First-principles data

Q: What does r2SCAN meta-GGA give for a neutral vacancy on the Zr sublattice in tetragonal BiZrHf (I4mm, No. 107) (supercell size: 27 atoms)?
A: The density of states within about 0.4 eV of the Fermi level is 0.621 states/eV per atom.

Q: What does HSE06 hybrid DFT give for Y replacing Ba in rhombohedral Ga<sub>2</sub>PtBa (R-3m, No. 166) (site fraction 1/8)?
A: The density of states within about 0.4 eV of the Fermi level is 0.544 states/eV per atom.

Task: estimate the optB88-vdW result for orthorhombic Al<sub>3</sub>Pd<sub>2</sub>Ba (Cmcm, No. 63).
Answer: density of states within about 0.4 eV of the Fermi level 0.456 states/eV per atom

Task: estimate the r2SCAN meta-GGA result for Ga replacing Si in orthorhombic magnesium silicide (Mg<sub>2</sub>Si) (Pnma, No. 62) (site fraction 1/16).
Answer: density of states within about 0.4 eV of the Fermi level 0.206 states/eV per atom

Task: estimate the HISS result for monoclinic Pd<sub>3</sub>Ti<sub>2</sub> (C2/m, No. 12).
Answer: density of states within about 0.4 eV of the Fermi level 0.481 states/eV per atom

Task: estimate the HSE06 hybrid DFT result for orthorhombic Pd<sub>2</sub>ZrMg (Cmcm, No. 63).
Answer: density of states within about 0.4 eV of the Fermi level 0.522 states/eV per atom

Q: What does GGA-PBEsol give for a neutral vacancy on the Pt sublattice in rhombohedral Pb<sub>2</sub>NiPtO<sub>6</sub> (R3, No. 146) (supercell size: 40 atoms) (remark: not the ground state)?
A: The density of states within about 0.4 eV of the Fermi level is 0.446 states/eV per atom, the spin polarisation near the Fermi level is -1.96 %, the net spin moment of the cell is 2.888 μB and the largest spin moment on one atom is 1.449 μB.

Q: What does GGA-PBEsol give for As replacing Cu in NiAs-type CuSn (12.5% As doping)?
A: The density of states within about 0.4 eV of the Fermi level is 0.374 states/eV per atom.